| formula | space group | theory | remark | ΔH<sub>f</sub> [eV per atom] |
|---|---|---|---|---|
| TiZr3S4Se4 | P3m1 | LDA | doubtful: it includes the strain energy of another functional's geometry | -1.28 |